Task: estimate the PET-OMAD-S (machine-learned potential) result for a (11-20)-oriented surface of AlB2-type TiB2 (slab thickness = 10.6 Å).
Answer: surface energy 4.03 J/m2

Task: estimate the r²SCAN+D3(BJ) result for InGaP2 (space group Pmn2_1) (remark: doubtful: it includes the strain energy of another functional's geometry).
Answer: formation energy -0.42 eV/atom